DFT results

Calculations on a (001)-oriented YLiF4 surface (space group #88) (13.3 Å film) with SevenNet-l3i5+D3(BJ) (machine-learned potential) yield an E_surf of 0.83 J m⁻².
With PET-OMat-S (machine-learned potential), we obtain for a (10-10)-oriented Zn6Nb2Ti surface (space group #191) (12.6 Å film) an E_surf of 1.44 J m⁻².
Calculations on a (010)-oriented TlAg2AsS4 surface (space group #23) (13.6 Å film) with DFT-r2SCAN (remark: doubtful: the cells may differ in a second way, such as a distortion that only some of them made, so their differences needn't come from the stated change) yield an electron affinity of 4.17 eV.
With r2SCAN+D3(BJ)-ATM, we obtain for P_i^{0} in SrP4 (space group #14) (30-atom cell) a total magnetization of the cell of 1 μB and a maximum spin magnetic moment on a single atom of 0.145 μB.
Calculations on V_La^{0} in AuLaAs (space group #156) (27-atom cell) with vdW-DF-C09 yield a mean density of states in a window of roughly ±0.4 eV centred on EF of 0.479 states/eV per atom.
With DFT-PBEsol, we obtain for Fe3PuB2 (space group #191) (remark: doubtful) a mean density of states in a window of roughly ±0.4 eV centred on EF of 1.306 states/eV per atom, a spin polarisation near the Fermi level of 64.72 % and a maximum spin magnetic moment on a single atom of 4.132 μB.
Calculations on Sb_In in wolframite-type VInO4 (space group #13) (1 in 4) with DFT-HSE06 yield an energy of substitution of 1.58 eV.
With DFT-HSE06, we obtain for Sn_Ge^{0} in Ru2GeSn (space group #123) (32-atom cell) a mean density of states in a window of roughly ±0.4 eV centred on EF of 0.167 states/eV per atom.
With DFT (LDA), we obtain for F_C (site 2 of 2) in Ti4C3S (space group #194) (5.56% F) a mean density of states in a window of roughly ±0.4 eV centred on EF of 0.344 states/eV per atom.
With rVV10, we obtain for Mo_W (site 2 of 3) in W3NbSe4Te4 (space group #156) (1 in 9) a mean density of states in a window of roughly ±0.4 eV centred on EF of 0.290 states/eV per atom.
Calculations on VTi2Si6 (space group #21) with BEEF-vdW yield a mean density of states in a window of roughly ±0.4 eV centred on EF of 0.378 states/eV per atom.
Calculations on Al substituting for Sn (next to 2 Ge and 2 Si) in Sn2GeSi9 (space group P1) (1 in 4) with DFT-PBEsol (remark: doubtful) yield an energy of substitution of 0.03 eV.
With DFT-PBEsol, we obtain for Cd substituting for Ag in SrMg4AgZn2 (space group R-3m) (1 in 4) an energy of substitution of 0.25 eV.
With DFT-PBEsol, we obtain for Ir substituting for In in zinc-blende InP (space group F-43m) (1 in 16) (remark: doubtful: the moment doesn't fit the electron count, so bands are partly filled on this k-mesh) a total magnetization of the cell of 0.667 μB and a maximum spin magnetic moment on a single atom of 0.159 μB.
With PET-OMat-S (machine-learned potential), we obtain for MgBa (space group #51) a G_VRH of 9.87 GPa, a Hill Young's modulus EH of 23.69 GPa, an isotropic Poisson ratio (VRH) of 0.200, a longitudinal wave velocity of the polycrystalline aggregate of 2.868 km/s, a polycrystalline shear wave velocity of 1.756 km/s and a Debye temperature from elastic wave velocities of 166.1 K.
With DFT-r2SCAN, we obtain for a (0001)-oriented film of Al3Ti4 (about 11 Å thick, with Ga for the outermost Al) (remark: doubtful: the cells may be in different spin or electronic states, so their differences needn't come from the stated change) an E_vac − EF of 4.29 eV.
With DFT-r2SCAN, we obtain for F_i^{0} in Cu2SrB2O6 (space group #140) (44-atom cell) (remark: not the ground state) a maximum displacement of a host atom from its unrelaxed position of 0.758 angstrom.
With DFT-r2SCAN, we obtain for a (100)-oriented Ga6PAs5 surface (space group #5) (17.9 Å film) an ionization potential of 5.20 eV.
With WC, we obtain for AlB2-type YB2 a 589 nm reflectivity of 30.57 %, a refractive index at 589 nm of 2.434, a k (589 nm) of 1.493, a refractive index at 193 nm of 2.402 and a k (193 nm) of 1.716.
Calculations on V_Ti^{0} (site 2 of 2) in AlTi8C4 (space group #87) (26-atom cell) with DFT-r2SCAN yield a mean density of states in a window of roughly ±0.4 eV centred on EF of 0.610 states/eV per atom.
With DFT-HSE06, we obtain for Sr_Y in Al11RuY (space group #12) (1 in 4) a mean density of states in a window of roughly ±0.4 eV centred on EF of 0.336 states/eV per atom.
With DFT-PBEsol, we obtain for a (010)-oriented Sn2Pt surface (space group #14) (6.6 Å film) a mean density of states in a window of roughly ±0.2 eV centred on EF of 0.486 states/eV per atom.
Calculations on AgLaF4 (space group #123) with DFT-r2SCAN yield a formation energy per atom of -3.34 eV atom⁻¹.
Calculations on a nanosheet of CrPS3Te (space group #12) (1 layer) with rVV10 yield a maximum spin magnetic moment on a single atom of 2.729 μB.
Calculations on V_Pt^{0} (site 5 of 5) in Cu4Pt5 (space group #1) (36-atom cell) with DFT-HSE06 yield a mean density of states in a window of roughly ±0.4 eV centred on EF of 0.537 states/eV per atom.
Calculations on Ga_Al^{0} (site 3 of 3) in Al3Ga2In3P8 (space group #6) (32-atom cell) with DFT-HSE06 yield a calculated largest energy gap near the Fermi level of 2.016 eV and a calculated HOMO-LUMO gap of 2.016 eV.
With DFT-PBEsol, we obtain for V_In^{0} (site 1 of 4) in In4NP2As (space group #6) (32-atom cell, from the pure elements) a defect formation enthalpy ΔHf of 2.66 eV.
With DFT (LDA), we obtain for a (100)-oriented CuPdBaSb2 surface (space group #129) (9.3 Å film) a mean density of states in a window of roughly ±0.2 eV centred on EF of 0.448 states/eV per atom.
With DFT-r2SCAN, we obtain for a (010)-oriented Zn2Pb3S2Te3 surface (space group #8) (6.1 Å film) an electron affinity of 4.63 eV.
With DFT-HSE06, we obtain for Cu_Ag in AgPd2Ca3 (space group #123) (1 in 4) a mean density of states in a window of roughly ±0.4 eV centred on EF of 0.325 states/eV per atom.
With DFT-r2SCAN, we obtain for a (110)-oriented Ni4CoFe2 surface (space group #139) (3.5 Å film) a net magnetization of 1.60 Bohr magnetons per atom.
Calculations on Zn2Sn2P2BiSb (space group #1) with DFT-HSE06 yield a directional harmonic mean hole mass ⟨1/mh*⟩⁻¹ of 0.117 mₑ and an energy of mixing ΔE_mix (reference states: ZnSnPSb and ZnSnPBi, both in space group Cc) of 0.996 meV per atom.